Computed values

Co in P6_3/mmc, no. 194, freestanding 1.19-nm-thick (0001)-oriented thin film, thickness: 6 atomic layers, adsorbate: N (ordered, top side only), coverage: 9.6 atoms/nm² / PBEsol / density of states at the Fermi level (per atom of the conductor) 0.996 states/(eV atom)
the reaction Ru(chd)(CO)3* → Ru(cyclo[CH2CHCHCHCHCH])(CO)3* + H* on Al/Ru-terminated RuAl(110), chd: 1,3-cyclohexadiene / harmonic transition-state theory on optB88-vdW//rev-vdW-DF2 (remark: the same calculation in rev-vdW-DF2 missed its lab check on barriers; the barrier may be far too high, as the path may not begin at the reactant's lowest pose) / log10 of the forward rate constant in s⁻¹ (200 °C) -1.9 / log10 of the forward rate constant in s⁻¹ (300 °C) 1.0 / log10 of the forward rate constant in s⁻¹ (400 °C) 3.1 / log10 of the reaction probability per collision from the gas (300 °C) 0.0
indium zinc oxide (amorphous, 1 In per 5 Zn), Zn atom (bonded to 5 O and 1 H; to 4 O without the defect; 2.13 Å from the defect) at an O vacancy with one H 4.0 Å away (charge -1; as H on metal; the missing O was bonded to 4 Zn; the metals nearest to the vacant site are In at 1.9 Å, Zn at 2.0 Å, Zn at 2.0 Å, Zn at 2.0 Å and In at 3.2 Å) / HSE06 on r2SCAN geometries (remark: such values missed their lab check; a learned potential made the glass; it may ionize in a larger cell; metals trap two of the electrons, and in HSE06 such forms are almost never as stable as charge +1) / quadrupole coupling C_Q of ⁶⁷Zn -17.9 MHz
bare hexagonal La2O3(0001) surface, O atom (bonded to C, and to La of the surface; accepting an H bond from O) of intact adsorbed hexafluoroacetylacetone (enol), surface coverage 0.83 nm⁻² / PBEsol ΔSCF on r2SCAN+rVV10 geometries (remark: its lab check passed, but had no case like this; a little less sure, as it converged slowly) / core-level O 1s binding energy (from the vacuum level of the adsorbate-free surface, calibrated to one measured line) 535.99 eV
β-Ga2O3 in C2/m, Li on Ga's site next to interstitial H, charge 0, spin 1/2, on the Ga site with 4 O at a mean 1.84 Å, about C1 symmetry, nucleus: Ga with 4 O at 1.83 to 1.86 Å, 3.28 Å from the atom with the most spin / DD-PBE0 on HSE06 geometries / net spin on the atom (in its Voronoi cell) -0.002 electrons
gallium zinc oxide (amorphous, 1 Ga per 2 Zn), Zn atom (neighbours O at 1.97, 2.07 and 2.08 Å; nearest metal Ga at 2.85 Å; 3.69 Å from the defect) with the most spin in its sphere at an O vacancy holding one H (charge 0; as H on metal; the missing O was bonded to 1 Ga and 3 Zn; nearest metals Ga at 1.7 Å, Zn at 2.0 Å, Zn at 2.8 Å, Zn at 3.1 Å and Ga at 3.5 Å) / r2SCAN (remark: not checked against measurements; a learned potential made the glass; the structure isn't a minimum in HSE06; it may ionize in a larger cell; the isotropic part lacks core polarization; this form is never the stable one in HSE06) / isotropic ⁶⁷Zn hyperfine coupling 697 MHz / principal ⁶⁷Zn hyperfine value (smallest in size) 688 MHz / principal ⁶⁷Zn hyperfine value (middle in size) 689 MHz / principal ⁶⁷Zn hyperfine value (largest in size) 714 MHz
ferroelectric orthorhombic HfO2, Si_Hf-Sc_Hf complex, charge -1, C1 symmetry, local vibrational mode: the highest of 2 / r2SCAN (remark: its lab check passed, but had no case like this; the structure may be metastable in r2SCAN) / isotope shift of the harmonic wavenumber (³⁰Si in place of ²⁸Si at the defect's Si) -8.3 cm-1 / isotope shift of the harmonic wavenumber (¹⁸O in place of ¹⁶O at an O 1.67 Å from the defect's Si) -10.4 cm-1
reaction cyclo[C(CH3)CH2CH2CHCH]* → MeCpH* + H* on Si-terminated ZrSi2(021) (axes c < a < b), MeCpH: 1-methylcyclopentadiene / RPBE//rev-vdW-DF2 / activation barrier from the adsorbed reactant 1.37 eV
parallel-plate capacitor of wurtzite-type Al0.67Sc0.33N(0001) with both Mo(110) plates grounded, 8 cation planes thick, ordered alloy with zigzag chains of the rarer cation, bcc Mo strained to fit the film, abrupt single-domain model, with W in place of the metal of the electrode's first plane at its top interface, polarized away from the top interface / r2SCAN+rVV10 (remark: not checked against measurements) / shift of the top interface's electron barrier from the unmodified interface's -0.04 eV
indium gallium oxide (amorphous, 1 In per 1 Ga), O atom (bonded to 3 In and 1 Ga; 3.09 Å from the defect) at an O vacancy (charge 0; the missing O was bonded to 1 In and 2 Ga; nearest metals Ga at 1.5 Å, In at 1.6 Å, Ga at 2.6 Å, Ga at 3.3 Å and In at 3.4 Å) / r2SCAN (remark: such values missed their lab check; a learned potential made the glass) / quadrupole coupling C_Q of ¹⁷O -1.88 MHz / field-gradient asymmetry η 0.83
monoclinic ZrO2, Se_O, O site surrounded by 3 Zr atoms averaging 2.09 Å away, m_tot(q = +8) = 0 μB, m_tot(q = +7) = 1 μB / HSE06 (remark: it has rearranged away from the named sites; one charge is never the lowest (negative U); an unsure charge correction; the host also self-traps holes; such barriers missed their lab check, and real ones can be far lower) / classical capture barrier from the configuration-coordinate curves (hole capture at charge +7) 0.13 eV / Marcus capture barrier (hole capture at charge +7) 0.09 eV
rutile SnO2 in P42/mnm, Bi on Sn's site, net spin 1 μB at charge 0 and 0 μB at charge -1 / HISS (remark: such barriers missed their lab check, and real ones can be far lower) / classical capture barrier from the configuration-coordinate curves (electron capture at charge 0) 0.00 eV / Marcus capture barrier (electron capture at charge 0) 0.00 eV / classical capture barrier from the configuration-coordinate curves (hole capture at charge -1) 1.49 eV / Marcus capture barrier (hole capture at charge -1) 1.21 eV
the reaction SiH2Cl2* → SiH2Cl* + Cl* on Si-terminated NbSi2(10-12) precovered with 16.3 F per nm², 1.53 nm² cell / r2SCAN+rVV10//rev-vdW-DF2 (remark: the same calculation in rev-vdW-DF2 missed its lab check on clean surfaces' barriers; the layer has a lower arrangement that the search missed; the barrier may be far too high, as the path may not begin at the reactant's lowest pose; the surface itself rearranges; counts from the reactant's rearranged layer; the top may be too high, as its layer is in a higher form than the reactant's; may include a further rebuilding of the surface) / energy of the transition state relative to the gas-phase reactant 5.53 eV
amorphous Ga-Zn oxide (Ga:Zn = 1:1), Zn atom (bonded to 4 O; 3.64 Å from the defect) at interstitial H (charge -1; as H on metal; nearest metals Zn at 1.6 Å, Zn at 1.7 Å, Ga at 2.8 Å, Ga at 3.3 Å and Zn at 3.4 Å) / LAK on r2SCAN geometries (remark: such values missed their lab check; a learned potential made the glass; usually not the lowest form at this charge; includes a lasting rearrangement of the glass) / quadrupole coupling C_Q of ⁶⁷Zn 20.6 MHz
bare Al(111), band of the skeletal bend at C bonded to Mo and O (mixed with the skeletal bend at Mo bonded to three Al and five C; the highest in wavenumber of 4 such; 3 modes per cell) at the reacting site after the step Mo(CO)6 → Mo(CO)5* + CO*, 1.1 nm² cell / PBEsol (remark: such values missed their lab check in r2SCAN+rVV10; the product may have lower forms) / harmonic wavenumber (intensity-weighted mean) 586 cm-1
TaCl5 adsorbed on the CH3-precovered Al-terminated Al3Ta(110) surface (7.2 CH3/nm²), surface cell area 1.4 nm² / r2SCAN+rVV10//rev-vdW-DF2 (remark: the layer has a lower arrangement that the search missed; a rough estimate, and no saddle; the path's top lies elsewhere) / energy to press the molecule through the layer, relative to the gas 1.48 eV